First-principles data

Task: estimate the r2SCAN+rVV10 result for polar orthorhombic (Pca21) ZrO2 with Y on 12.5% of the cation sites and compensating vacancies on 3.12% of the O sites ((111) film at +2% biaxial strain, one quasi-random Zr28Y4O62 cell) (remark: the polar phase is strongly distorted; a more distorted form of the stress-free polar phase is lower).
Answer: effective coordination number of Y 6.8, mean bond length of Y 2.313 Å, effective coordination number of Zr 6.3, mean bond length of Zr 2.142 Å, effective coordination number of O 3.3 and mean bond length of O 2.157 Å

Task: estimate the LAK on r2SCAN geometries result for Fd-3m diamond doped to a level of 1.4×10²¹/cm³ by replacing 0.781% of its C with N (periodic array of neutral dopants, at the undoped r2SCAN lattice, site symmetry 3m, no spin-orbit coupling) (remark: not checked against measurements).
Answer: shift on doping of the lowest level into which the valence band edge splits (minority spin) -0.046 eV, spectral weight of the lowest level into which the valence band edge splits (minority spin) 66 %, shift on doping of the second-lowest level into which the valence band edge splits (minority spin) 0.109 eV and spectral weight of the second-lowest level into which the valence band edge splits (minority spin) 31 %

Task: estimate the transition-state theory on r2SCAN+rVV10 result for the reaction Al-O + H2S → Al-SH + H-O of one molecule with one Al-O bond in Al2O3 (amorphous) (at one 1.75 Å bond picked as typical, with the attacked Al bonded to 4 O, and the leaving O to 3 Al at angles of 123° and 132° to the bond) (remark: not checked against measurements; a learned potential made the glass; other bonds change too; may be several orders of magnitude too high; the search is unsure in glasses with a metal; the attacked bond doesn't fully break; no tunnelling or back reaction).
Answer: log10 of the rate per bond in s⁻¹ (in equilibrium with the gas at 1 bar, 25 °C) -69.4

Q: What does DFT-r2SCAN give for an O atom (bonded to 4 In; 3.46 Å from the defect) at interstitial H (charge +1; as a hydroxyl; nearest metals Zn at 2.4 Å, In at 2.6 Å, Ga at 2.6 Å, In at 2.8 Å and In at 3.1 Å) in amorphous 5:1:3 indium-gallium-zinc oxide (remark: not checked against measurements; a learned potential made the glass; without the cell's charged background, about 0.2 eV higher per unit of positive charge; with the core hole its sign may differ)?
A: The initial-state O 1s binding-energy shift (relative to its element's mean in the defect-free film) is 0.32 eV and the initial-state O 1s binding-energy shift (relative to the same atom without the defect) is 0.08 eV.

Q: What does a collision-limit estimate on CCSD(T)//PBE0-D3(BJ) with Lindemann falloff give for the gas-phase reaction AlBr2Cl → AlBr2 + Cl (remark: not checked against measurements)?
A: The log10 of an upper bound on the rate constant in s⁻¹ (300 °C, in 100 Pa of N2) is -29.0.

Task: estimate the DFT-HSE06 result for interstitial Co in monoclinic HfO2 in P21/c (charge +1, spin 1, about Ci symmetry, nucleus: O with 4 Hf at 2.17 to 2.27 Å, 2.61 Å from the atom with the most spin, mean of 2 alike).
Answer: principal ¹⁷O hyperfine value (smallest in size) -4.90 MHz, principal ¹⁷O hyperfine value (middle in size) -5.01 MHz, principal ¹⁷O hyperfine value (largest in size) -10.3 MHz and core-polarization part of the isotropic ¹⁷O hyperfine coupling 0.98 MHz

Task: estimate the rev-vdW-DF2 result for the reaction Si3H8* + Br* → SiH3SiH2SiH2* + HBr* on Si-terminated TaSi2(10-12) (remark: this method missed its lab check).
Answer: activation barrier from the separately adsorbed reactants 1.53 eV

Q: What does binary-encounter-Bethe (BEB) theory on Hartree-Fock orbitals with an ωB97M-V threshold give for gaseous TiCl2(NH3) (name: amminedichlorotitanium) (remark: not checked against measurements; Hartree-Fock's electronic state may differ from DFT's)?
A: The total electron-impact ionization cross section at 50 eV is 12.5 Å², the total electron-impact ionization cross section at 70 eV is 13.1 Å², the total electron-impact ionization cross section at 100 eV is 12.7 Å², the total electron-impact ionization cross section at 200 eV is 10.1 Å², the total electron-impact ionization cross section at 500 eV is 5.91 Å² and the total electron-impact ionization cross section at 1000 eV is 3.59 Å².